At the r2SCAN level, Ba2CeNbN4 (P4/nmm) shows a largest atomic moment of 0.47 μB, a magnetisation of 0.00 T, a size of the spin polarisation at Fermi level of 0.00 % and a lead of parallel spins over the best other order of -9 meV per magnetic atom.